formula & system & theory & remark & classical electron capture barrier at charge 0 from the configuration coordinate diagram [eV] & nonradiative electron capture barrier in the Marcus approximation, charge state 0 before capture [eV] \\
\hline
monoclinic HfO$_2$ & defect pair of niobium replacing hafnium and the oxygen vacancy (Nb$_\text{Hf}$–V$_\text{O}$), 4-coordinate O site, mean O–Hf bond length 2.20 Å, spin-only moments 1 μB (charge 0) and 2 μB (charge -1) & HISS & such barriers missed their lab check, and real ones can be far lower & 0.10 & 0.09 \\